Calculated properties

AsIn$_8$PSb$_6$ [Imm2], -0.75% uniaxial deformation along [100]
functional: r²SCAN
strain energy: 0.383 meV atom⁻¹
uniaxial stress σ (positive in tension): -0.492 GPa

Zr2GeSiO8 [I-4], -3% uniaxial strain along [100], other dimensions held
functional: LDA
remark: doubtful
strain energy: 13.31 meV atom⁻¹

NbO$_5$Ta [P2$_1$/m], +1.2% isotropic strain within the (001) plane
functional: SevenNet-l3i5 (machine-learned potential)
strain energy: 4.302 meV atom⁻¹
mean in-plane stress (negative in compression): 4.084 GPa

LaO$_3$Y [P3m1], -3.6% isotropic strain within the (0001) plane
functional: PET-OMat-S (machine-learned potential)
strain energy: 32.47 meV atom⁻¹
mean in-plane stress (negative in compression): -9.877 GPa

Ge$_2$Pt [Pnnm], (001) in-plane biaxial strain of +2%, no out-of-plane cell relaxation
functional: PET-MAD-S 1.6 (machine-learned potential)
strain energy: 12.97 meV atom⁻¹
mean in-plane stress (negative in compression): 5.588 GPa

PbS2 [I4/mcm], +0.5% biaxial strain in the (100) plane
functional: GGA-PBEsol
strain energy: 0.164 meV atom⁻¹
mean in-plane stress (negative in compression): 0.291 GPa

As$_2$OSr$_4$ [I4/mmm], +3% uniaxial deformation along [110]
functional: GGA-PBEsol
strain energy: 5.748 meV atom⁻¹
uniaxial stress σ (positive in tension): 2.277 GPa

Cu$_3$Ni$_3$Sn$_2$ [Amm2], -2.4% isotropic strain within the (100) plane
functional: MACE-MPA-0 (machine-learned potential)
strain energy: 11.39 meV atom⁻¹
mean in-plane stress (negative in compression): -5.902 GPa

Cd$_2$MgO$_4$Zn [P3m1], (11$\bar{2}$0) in-plane biaxial strain of -1.5%, no out-of-plane cell relaxation
functional: MACE-MPA-0 (machine-learned potential)
strain energy: 4.882 meV atom⁻¹
mean in-plane stress (negative in compression): -3.679 GPa

ordered Mg$_{0.5}$Cd$_{0.5}$Se [R3m], (10$\bar{1}$0) in-plane biaxial strain of +1%, no out-of-plane cell relaxation
functional: RPBE
strain energy: 1.649 meV atom⁻¹
mean in-plane stress (negative in compression): 0.893 GPa

PbSnI6 [R3], +2.25% shear strain between [1-100] and [0001]
functional: PBE+D3(BJ)
strain energy: 0.352 meV atom⁻¹
shear stress: 0.121 GPa

tetragonal Mn2Sb [P4/nmm], -1.5% uniaxial strain along [001]
functional: PET-OMat-S (machine-learned potential)
strain energy: 1.540 meV atom⁻¹
uniaxial stress σ (positive in tension): 0.688 GPa